At the DFT (PBEsol) level, orthorhombic AsMgPSi (I212121, no. 24) shows a polycrystalline longitudinal elastic wave velocity v_l of 5.989 km/s, a transverse acoustic velocity v_T in polycrystalline form of 3.130 km/s and an elastic-constant Debye temperature T_D of 372.3 K.
According to PBE+D3(BJ), a neutral nitrogen interstitial in trigonal Ge3N4 (P31c, no. 159) (28-atom cell) has a total magnetic moment per cell of 1 Bohr magnetons and a largest atomic spin magnetic moment of 0.320 Bohr magnetons.